## BIn5N6 in P3m1
r²SCAN results
atomic volume: 14.2 A^3/atom

## L10 GaMn, spins alternating (100) planes
PBEsol results
magnetic moment per atom: 0.00 Bohr magnetons per atom

## Mg4SnZnO6 in P2/m
SevenNet-l3i5 (machine-learned potential) results
remark: without LO-TO splitting
maximum zone-center phonon frequency (no LO-TO splitting): 513 cm-1

## BaTiO3 in Amm2, +1% biaxial strain in the (001) plane
GLLB-SC results
computed minimum direct energy gap: 4.793 eV
experimental value: unstrained BaTiO3 (tetragonal, P4mm): smallest direct gap = 3.05 eV (single crystal, 298 K, from k^2 extrapolation, optical absorption edge)